Calculated properties

When Cd4Zn3S6Se (R3m) is calculated with r²SCAN0, the volume is 23.1 Å³ per atom. When Co3RhO8 (R-3m) is calculated with rVV10 (remark: doubtful), the bulk modulus is 82 GPa. We ran PET-OMAD-S (machine-learned potential) on cesium potassium selenide (CsKSe) (#129) (remark: without LO-TO splitting) and found that its highest zone-center phonon is 146 cm⁻¹. When Ba2InO3Br (#129) (ε_biax = +1% in the (001) plane) is calculated with hybrid DFT (HSE06), the calculated band gap is 3.22 eV.